r2SCAN+rVV10 gives NiAu3As8 in R-3, rhombohedral a formation enthalpy of -0.07 eV atom⁻¹.
r2SCAN+SOC gives TiNb2Si2 in P4/mbm, tetragonal (remark: doubtful: it includes the strain energy of another functional's geometry) a formation enthalpy of -0.82 eV atom⁻¹.
r²SCAN gives GeCr2VSeS5 in P1, triclinic (remark: doubtful: it includes the strain energy of another functional's geometry) a formation enthalpy of -0.79 eV atom⁻¹.
TM gives PdCrO4 in Cmmm (remark: doubtful: it includes the strain energy of another functional's geometry) a formation enthalpy of -1.20 eV atom⁻¹.
PBEsol gives ZrRu2Ge2 in I4/mmm, tetragonal a formation enthalpy of -0.47 eV atom⁻¹.
MACE-MPA-0 (machine-learned potential) gives MgAg2Zn in Fm-3m, cubic a formation enthalpy of -0.16 eV atom⁻¹.
HSE06 predicts that W2Sn2Te3S5 in P1, triclinic (remark: doubtful: it includes the strain energy of another functional's geometry) has a formation enthalpy of -0.10 eV atom⁻¹.
PBEsol gives Bi6Sb4SeS in C2/m a formation enthalpy of -0.04 eV atom⁻¹.